Calculated properties

orthorhombic AuCaBaSi3 [Fmmm, no. 69] by r²SCAN => average partial charge on barium by Bader partitioning 1.21 e, average partial charge on calcium by Bader partitioning 1.46 e, average partial charge on gold by Bader partitioning -1.38 e, average partial charge on silicon by Bader partitioning -0.43 e
BaMg3 [Fm-3m] by r²SCAN => average partial charge on barium by Bader partitioning 0.76 e, average partial charge on magnesium by Bader partitioning -0.25 e
TiPN3 [P-1] by r²SCAN => average partial charge on titanium by Bader partitioning 2.15 e, average partial charge on phosphorus by Bader partitioning 3.54 e, average partial charge on nitrogen by Bader partitioning -1.90 e
monoclinic InCe2Na3S6 [C2/m, no. 12] by r²SCAN => average partial charge on sodium by Bader partitioning 0.87 e, average partial charge on cerium by Bader partitioning 1.88 e, average partial charge on indium by Bader partitioning 1.44 e, average partial charge on sulfur by Bader partitioning -1.30 e
Mg3RhAl3Ge2 [P-62m] by r²SCAN => average partial charge on magnesium by Bader partitioning 1.61 e, average partial charge on rhodium by Bader partitioning -3.99 e, average partial charge on aluminum by Bader partitioning 1.45 e, average partial charge on germanium by Bader partitioning -2.59 e
tetragonal SnTiY [P4/nmm, no. 129] by r²SCAN => average partial charge on yttrium by Bader partitioning 1.53 e, average partial charge on titanium by Bader partitioning 0.70 e, average partial charge on tin by Bader partitioning -2.23 e
monoclinic C8H15NO6 [P21, no. 4] by r2SCAN+rVV10 => average partial charge on carbon by Bader partitioning 0.68 e, average partial charge on hydrogen by Bader partitioning 0.20 e, average partial charge on oxygen by Bader partitioning -1.19 e, average partial charge on nitrogen by Bader partitioning -1.31 e
orthorhombic LiSi2BO6 [Ibam, no. 72] by r²SCAN => average partial charge on lithium by Bader partitioning 0.91 e, average partial charge on silicon by Bader partitioning 3.36 e, average partial charge on boron by Bader partitioning 2.47 e, average partial charge on oxygen by Bader partitioning -1.68 e
tetragonal Cu2La2O2TeSe [P4mm, no. 99] by r²SCAN => average partial charge on lanthanum by Bader partitioning 2.03 e, average partial charge on copper by Bader partitioning 0.29 e, average partial charge on oxygen by Bader partitioning -1.35 e, average partial charge on tellurium by Bader partitioning -0.90 e, average partial charge on selenium by Bader partitioning -1.03 e
orthorhombic Ga9Co4Zr11 [Cmmm, no. 65] by r²SCAN => average partial charge on zirconium by Bader partitioning 1.23 e, average partial charge on cobalt by Bader partitioning -1.36 e, average partial charge on gallium by Bader partitioning -0.90 e
tetragonal Ag2CuMg [I-4m2, no. 119] by r²SCAN => average partial charge on magnesium by Bader partitioning 1.58 e, average partial charge on copper by Bader partitioning -0.32 e, average partial charge on silver by Bader partitioning -0.63 e
Cu2SnI4 [C2/m] by r2SCAN+rVV10 => average partial charge on copper by Bader partitioning 0.35 e, average partial charge on tin by Bader partitioning 0.95 e, average partial charge on iodine by Bader partitioning -0.41 e